DFT results

| compound | symmetry | system | method | result |
|---|---|---|---|---|
| Sb$_{4}$Se$_{3}$S$_{3}$ | Pmc2$_{1}$ | interstitial C | the study of a defect in HSE06 (with r2SCAN+rVV10's lattice and size correction) | donor ionisation energy E$_{C}$ − E$_{D}$ calculated with HSE06 0.44 eV; HSE06 depth of the defect's deepest level from the nearer band edge 0.60 eV |
| Pt3Ti(SO4)4 | P1 | - | r2SCAN | largest site-resolved magnetic moment 1.31 Bohr magnetons; magnetic polarization J 0.00 T |
| copper scandium selenide Cu$_{3}$ScSe$_{3}$ | R$\bar{3}$ | (11$\bar{2}$3) slab | r2SCAN | surface energy per unit area 0.32 J/m2 |
| tantalum niobium germanide Ta$_{4}$NbGe$_{3}$ | I4/mcm | - | r2SCAN | mean atomic volume 16.6 Å3/atom |
| Mn-Co-Ga compound MnCoGa | I4mm | - | r2SCAN | elongation of the Wulff shape 1; ECS flatness 1.05; percentage of total facet area from the dominant form in the equilibrium morphology 39 %; area-averaged γ of the equilibrium crystal shape (ECS) 1.667 J/m2; E$_{f}$ of a 5 nm nanoparticle -0.083 eV per atom; particle sphericity from the Wulff construction 0.92 |
| Ca$_{23}$Ge$_{4}$SbO$_{32}$ | Amm2 | - | HSE06 | D$_{calc}$ 3.66 g cm⁻³; E$_{hull}$ (compound itself excluded from the hull) 121 meV atom⁻¹ |
| Sr$_{5}$GeSb$_{2}$ | Pnma | - | r2SCAN+rVV10 | elongation of the Wulff shape 1.05; ECS flatness 1.122; percentage of total facet area from the dominant form in the equilibrium morphology 17 %; area-averaged γ of the equilibrium crystal shape (ECS) 0.70 J/m2; E$_{f}$ of a 5 nm nanoparticle -0.870 eV per atom; particle sphericity from the Wulff construction 0.96 |
| CaMg3Cd12Te16 | I-43m | - | HSEsol | magnetic moment 0.00 μB/atom |